DFT results

With MACE-MPA-0 (machine-learned potential), we obtain for NiCu2 (space group #189) an energy of formation of 0.06 eV/atom.

Calculations on CsVTe3 (space group #20) with r2SCAN meta-GGA yield an energy of formation of -0.69 eV/atom.